| Formula | Space group | Method | Cell volume per atom [Å3/atom] |
|---|---|---|---|
| Hf4CP | I41md, no. 109 | PBEsol | 18.3 |
| CuIn3Sb2S2 | P-4m2, no. 115 | r2SCAN | 27.7 |